compound  space group  system  method  remark  result
Nb4N3  I4/mmm  Na diffusion via vacancies, on Nb's site, paired with a vacancy of Nb, rich limits set by the pure elements or spontaneous vacancies, ignoring other compounds  RPBE on r2SCAN geometries  the same calculation in r2SCAN missed its lab check; diffusion in real samples may be far faster  activation energy of diffusion with equilibrium vacancies, Nb-rich 4.75 eV; activation energy of diffusion with equilibrium vacancies, N-rich 3.38 eV
Ti2N  P4_2/mnm  Bi diffusion via vacancies, on Ti's site, paired with a vacancy of Ti, rich limits set by the pure elements or spontaneous vacancies, ignoring other compounds  optB86b-vdW on r2SCAN geometries  the same calculation in r2SCAN missed its lab check; diffusion in real samples may be far faster  activation energy of diffusion with equilibrium vacancies, Ti-rich 4.00 eV; activation energy of diffusion with equilibrium vacancies, N-rich 1.83 eV
Mo3Al  Pm-3n  La diffusion via vacancies, on Mo's site, paired with a vacancy of Mo, rich limits set by the pure elements or spontaneous vacancies, ignoring other compounds  r²SCAN  this method missed its lab check; diffusion in real samples may be far faster  activation energy of diffusion with equilibrium vacancies, Mo-rich 5.68 eV; activation energy of diffusion with equilibrium vacancies, Al-rich 5.34 eV
Ru2Al3  I4/mmm  K migration by the vacancy mechanism, on Ru's site, paired with a vacancy of Ru, rich limits set by the pure elements or spontaneous vacancies, ignoring other compounds  PBEsol on r2SCAN geometries  the same calculation in r2SCAN missed its lab check; may not be converged with the cell's size; diffusion in real samples may be far faster  activation energy of diffusion with equilibrium vacancies, Ru-rich 4.70 eV; activation energy of diffusion with equilibrium vacancies, Al-rich 3.02 eV
TaC  Fm-3m  Ca diffusion via vacancies, on Ta's site, paired with a vacancy of Ta, rich limits set by the pure elements or spontaneous vacancies, ignoring other compounds  r²SCAN  this method missed its lab check; a saddle isn't fully relaxed; diffusion in real samples may be far faster  activation energy of diffusion with equilibrium vacancies, Ta-rich 8.16 eV; activation energy of diffusion with equilibrium vacancies, C-rich 7.53 eV
ZrC  Fm-3m  Pd diffusion via vacancies, on Zr's site, paired with a vacancy of Zr, rich limits set by the pure elements or spontaneous vacancies, ignoring other compounds  r²SCAN  this method missed its lab check; a lower path may be missing; diffusion in real samples may be far faster  activation energy of diffusion with equilibrium vacancies, Zr-rich 9.34 eV; activation energy of diffusion with equilibrium vacancies, C-rich 8.19 eV
Ta2AlC  P63/mmc  Bi migration by the vacancy mechanism, on Al's site, paired with a vacancy of Al  optB86b-vdW on r2SCAN geometries  the same calculation in r2SCAN missed its lab check; may not be converged with the cell's size; diffusion in real samples may be far faster  activation energy for diffusion including the vacancy formation energy relative to bulk aluminum 3.08 eV
ZrSi2  Cmcm  Si diffusion via vacancies, self-diffusion, axes c < a < b, rich limits set by the pure elements or spontaneous vacancies, ignoring other compounds  RPBE on r2SCAN geometries  the same calculation in r2SCAN missed its lab check; diffusion in real samples may be far faster  activation energy of diffusion with equilibrium vacancies, Zr-rich 1.17 eV; activation energy of diffusion with equilibrium vacancies, Si-rich 2.00 eV